Computed values

We ran r2SCAN on TiMoSi4 (C2/m) and found that its interband ε2 (3 eV) is 15 and its interband ε2 (5 eV) is 18. When BaGdAuSe2S (Cmcm) is calculated with r2SCAN+rVV10, the net moment is 0.0 μB/atom. When Re2ZnSr4O12 (R-3m, No. 166) is calculated with r2SCAN, the mean electron mass is 2.00 m_e. When RaCa2C2O6F2 (Cmcm, No. 63) is calculated with r2SCAN, the field gradient Vzz (C) is 3.07 ×10²¹ V/m², the field gradient's asymmetry (C) is 0.05, the field gradient Vzz (F) is -0.85 ×10²¹ V/m² and the field gradient's asymmetry (F) is 0.45. When Ag2Pd6Ge (P-62m, No. 189) is calculated with r2SCAN, the unscreened plasma energy of free electrons is 4.95 eV, the least unscreened plasma energy over polarisations is 4.50 eV, the plasmonic quality −ε1/ε2 at 633 nm is 0.41, the sunlight absorbed by an opaque piece is 36 %, the daylight through a 10 nm film is 26 % and the width of hyperbolic range is 0.00 eV. When CoNb (Pnma, No. 62) is calculated with r2SCAN, the states at the Fermi level per eV per atom of its element (Nb 4d) is 0.45 and the states at the Fermi level per eV per atom of its element (Co 3d) is 0.28. When IrMn2Ge (P4/mmm, No. 123) is calculated with r2SCAN, the electrons per atom (filled shells, Mn 3d) is 5.6, the band centre from the Fermi level (filled shells, Mn 3d) is -3.02 eV, the electrons per atom (filled shells, Ir 5d) is 8.1, the band centre from the Fermi level (filled shells, Ir 5d) is -3.10 eV, the electrons per atom (filled shells, Ge 4s) is 1.5 and the band centre from the Fermi level (filled shells, Ge 4s) is -9.67 eV. We ran r2SCAN on AuPd6Sb2 (C2/m, No. 12) and found that its mean Bader charge (Pd) is -0.17 e, its mean Bader charge (Au) is -0.25 e and its mean Bader charge (Sb) is 0.63 e.